Computed values

Q: What does DFT (PBE) give for AuIn2 (space group P-3m1)?
A: The DOS within ~0.2 eV of E<sub>F</sub> is 0.355 states/eV per atom and the average v<sub>F</sub> is 11.25 10⁵ m/s.

Task: estimate the WC result for Sn (space group Pm-3m) (at 4 GPa).
Answer: DOS within ~0.2 eV of E<sub>F</sub> 0.519 states/eV per atom and average v<sub>F</sub> 13.73 10⁵ m/s

Q: What does DFT (PBEsol) give for YMg<sub>3</sub>Si<sub>2</sub> (space group P6/mmm, hexagonal) (at 1 GPa)?
A: The ΔV/V<sub>0</sub> is -1.550 %.

Q: What does DFT (PBE) give for NaCuHg (space group P-6m2, hexagonal)?
A: The second-order elastic constant C<sub>44</sub> is 13.36 GPa, the VRH Poisson's ratio is 0.309, the longitudinal wave velocity of the polycrystalline aggregate is 2.438 km/s, the polycrystalline shear wave velocity is 1.281 km/s and the θ<sub>D</sub> from the mean sound velocity is 153.2 K.

Q: What does DFT (PBE) give for Ba2TaSnO6 (space group P4/mmm) (at 2.5 GPa)?
A: The volume per atom is 14.6 Å3/atom.

Q: What does PET-OMat-S (machine-learned potential) give for TiCuAl<sub>2</sub> (space group Imm2, orthorhombic)?
A: The compression modulus is 103 GPa.

Task: estimate the DFT (r2SCAN) result for Ru (space group Fm-3m).
Answer: DOS within ~0.2 eV of E<sub>F</sub> 1.026 states/eV per atom, average v<sub>F</sub> 7.194 10⁵ m/s, isotropic shear modulus μ (Hill approximation) 195.1 GPa, VRH-averaged elastic modulus E 489.6 GPa, second-order elastic constant C<sub>11</sub> 503.3 GPa and second-order elastic constant C<sub>12</sub> 247.7 GPa
In experiments on Ru (P63/mmc), the Young's modulus is 411.88 GPa. In experiments on Ru (hcp, P63/mmc), the shear modulus is 173 GPa.

Task: estimate the MACE-MPA-0 (machine-learned potential) result for Sn<sub>4</sub>SSe<sub>3</sub> (space group Cm, monoclinic) (remark: doubtful: it includes the strain energy of another functional's geometry).
Answer: formation enthalpy -0.43 eV/atom

Task: estimate the DFT (PBEsol) result for Ba2CuWO6 (space group P4/mmm) (P4/mmm order with 67% unlike pairs).
Answer: mass per unit volume 7.643 g/cm^3 and average nearest-neighbour interatomic distance 2.116 angstrom

Task: estimate the MACE-MPA-0 (machine-learned potential) result for MoAs (space group I41md).
Answer: formation enthalpy -0.18 eV/atom

Q: What does PET-OMat-S (machine-learned potential) give for Ruddlesden-Popper Sr<sub>2</sub>HfO<sub>4</sub> (space group I4/mmm, tetragonal)?
A: The volume per atom is 15.5 Å3/atom.

Task: estimate the DFT (PBEsol) result for Cs<sub>2</sub>SnGeCl<sub>6</sub> (space group Pm, monoclinic).
Answer: electron effective mass m* 1.54 m0